First-principles data

Ca<sub>4</sub>MgAg<sub>3</sub> in P4/mmm, tetragonal, neutral silver-site vacancy (site 3 of 3), 32-atom cell, chemical potentials of the pure elements; DFT-PBEsol; formation enthalpy 0.70 eV